Calculated properties

crystal & symmetry & case & functional & result \\
\hline
orthorhombic AlB$_3$N$_2$As$_2$ & Imm2, orthorhombic & - & PBE & mean density of states in a window of roughly ±0.4 eV centred on E$_F$ 0.049 states/eV per atom \\
Ga2PSb & R3m & (11-20) surface, 6.2 Å film & PBE & surface energy γ 0.49 J/m^2 \\
monoclinic ZnCdP$_2$S$_6$ & C2, monoclinic & - & PET-OMat-S+D3(BJ) (machine-learned potential) & cell volume per atom 20.6 Å^3/atom \\
NaCuSe & P4/nmm & (100) surface, 6.0 Å film & SevenNet-l3i5 (machine-learned potential) & surface energy γ 0.28 J/m^2 \\